Q: What does hybrid DFT (HSE06) give for Ni2PdCuSn4 [No. 164]?
A: The mean atomic volume is 18.1 A^3/atom.

Q: What does DFT (PBEsol) give for Co3Ni [No. 139]?
A: The mean atomic volume is 10.4 A^3/atom.